Simulation summary

CH3C(CH)CH3 adsorbed on Ni(111) by optB88-vdW//rev-vdW-DF2 (remark: the same calculation in rev-vdW-DF2 missed its lab check) → formation energy referenced to gas-phase CH4 and H2 2.74 eV
the gas-phase ion-pair formation e⁻ + GaMe2(acac) → GaMe2⁺ + acac⁻ + e⁻, acac: acetylacetonato by ωB97M-V//ωB97X-D3(BJ) (remark: not checked against measurements) → 0 K thermochemical limit for the reaction 7.84 eV
Al(CH3)BrCl adsorbed on Al/Sc-terminated Al3Sc(111) by rev-vdW-DF2 (remark: some starts fell apart, so it may be short-lived) → d_Al–C of the adsorbed species 1.96 Å, d_C–H of the adsorbed species 1.10 Å, d_Al–Cl of the adsorbed species 2.26 Å
second transition state in the aqueous cleavage of the Si-Si bond of Si(SiH3)F2-SiH3 (a cluster model of silicon) by HF, 4 further explicit waters, etchant at 1 mol/L, associative path; at this point: Si-Si breaks and 2 H transfers by B3LYP-D4/C-PCM → internuclear distance of the scissile Si–Si bond to the leaving group 3.736 Å, imag. freq. (abs. value) 613 cm^-1
the reaction Mo(N(CH3)2)N* + H* → MoN* + HN(CH3)2* on Mo/N-terminated β-Mo2N(001) by r²SCAN+rVV10//rev-vdW-DF2 (remark: this method puts whole depositions too far uphill) → ΔE of reaction with adsorbates at infinite separation 0.92 eV
Ru(0001), with a quarter layer of O in hcp hollows (2×2), C atom (bonded to 2 O and C) of intact adsorbed CF3COOH, coverage 0.99 per nm² by PBEsol ΔSCF on r²SCAN+rVV10 geometries (remark: its lab check passed, but had no case like this) → E_B(C 1s) (E_F = 0, calibrated to one experimental line) 287.56 eV
amorphous In-Ga-Zn oxide (In:Ga:Zn = 3:1:2), O atom (neighbours Zn at 1.96 Å (which has 5 O), In at 2.05 Å (5 O), In at 2.07 Å (5 O)), defect-free, quenched sample 4, 1 eV broadening, energy scale calibrated to ZnO's measured peak by r²SCAN with half a core hole (remark: not checked against measurements; a learned potential made the glass) → absolute height of the 1st of 3 peaks in the oxygen K-edge absorption spectrum 0.98 Mb, O K-edge absorption cross section at the 2nd of 3 peaks 0.78 Mb, O K-edge XANES peak cross-section (peak 3 of 3) 0.49 Mb
amorphous InGaZnO4 of low density (5.53 g/cm³), O atom (bonded to 1 In, 1 Ga and 1 Zn; 2.79 Å from the defect) at an O vacancy (charge +2; the missing O was bonded to 1 In, 2 Ga and 1 Zn; nearest metals In at 2.4 Å, Ga at 2.5 Å, Zn at 2.5 Å, Ga at 2.7 Å and Ga at 3.3 Å) by HSE06 on r²SCAN geometries (remark: such values missed their lab check; a learned potential made the glass) → ¹⁷O quadrupole coupling C_Q (eQV_zz/h) 5.17 MHz
Σ7 (321)[-111] symmetric tilt grain boundary in CsCl-type IrAl by r²SCAN + Landauer transport (remark: this method missed its lab check on pure metals' clean boundaries; may not be converged) → areal resistance 6.29 fΩ m², mean reflection coefficient for electrons 66.2 %, Landauer conductance per unit area 0.1052 ×10¹⁵ S/m²
boron nitride (BN) [F-43m, no. 216], nearest-neighbor V_B–C_B pair, charge -2, atom: C with 4 N at 1.39 to 1.57 Å, part of the defect by HSE06 ΔSCF on r²SCAN geometries (remark: such values missed their lab check) → C 1s BE shift referenced to the carbon-on-nitrogen defect with charge -1 7.57 eV
N_O defect in a-In-Ga-O (In/Ga = 1/5), at the oxygen site with four gallium nearest neighbours at 1.89, 1.93, 2.06 and 2.28 Å prior to defect formation by HSE06 (remark: a learned potential made the glass; not checked against measurements, and a related check on crystals missed; one site in one model) → reaction energy ΔE for V_O (charge 0) + ½N2 → filled site (charge -1) with E_F at the conduction band minimum (negative if favourable) -0.13 eV, reaction energy ΔE for V_O (charge +2) + ½N2 → filled site (charge -1) with E_F at the conduction band minimum (negative if favourable) 0.16 eV
silicon (Si), nearest-neighbor V_Si–As_Si pair, lowest-energy configuration for each charge state by HSE06 (remark: the spin is unsure) → variation in defect formation energy with Fermi level at the top of the valence band, charge state -1, isotropic volume change of -1.5% -220 meV, variation in defect formation energy with Fermi level at the top of the valence band, charge state -1, isotropic volume change of +1.5% 194 meV, ΔE_f at +2% biaxial strain in the (001) plane, lowest-energy defect orientation, q = -1, E_F = E_VBM -60 meV, ΔE_form (+1% strain, uniaxial stress ∥ [110], q = -1, E_F at VBM, most stable orientation) -37 meV